{"formula": "3C-carborundum", "sg": "F-43m, No. 216", "case": "Cr incorporated on the C sublattice (Cr_C), charge state +2, 2 unpaired electrons, off-site Cr resembling a vacancy-interstitial pair", "xc": "HSE06", "remark": "from a small supercell, whose images affect the defect strongly", "closest Cr···C contact distance among C atoms adjacent to Cr or to its site before relaxation [Å]": 2.01, "Cr–C distance for the 2nd to 3rd nearest C atoms among the neighbors of Cr and of its initial site [Å]": 2.05, "interatomic distance from Cr to each of its 3 nearest Si among the neighbours of Cr and of its original site [Å]": 2.23, "chromium–silicon separation for the 4th to 5th nearest Si atoms in the combined coordination environment of Cr and its original site [Å]": 2.48, "interatomic distance between Cr and the 6th nearest of the silicon atoms neighboring it or its starting position [Å]": 3.42}